Simulation summary

At the r2SCAN meta-GGA level, Ag$_{2}$IrLa$_{8}$ (space group C2/m) shows an electric field gradient (EFG) V$_{zz}$ at iridium nuclei of 9.70 ×10²¹ V/m², a quadrupole asymmetry parameter for iridium of 0.60, a modulus of the iridium nuclear quadrupole coupling e²Qq/h of 191 MHz and a maximum iridium nuclear quadrupole resonance (NQR) frequency of 101 MHz.
According to r2SCAN+rVV10, LaAu$_{3}$(CN)$_{6}$·3H$_{2}$O (space group P6$_{3}$/mcm) has an electric field gradient (EFG) V$_{zz}$ at gold nuclei of -81.8 ×10²¹ V/m² and a quadrupole asymmetry parameter for gold of 0.14.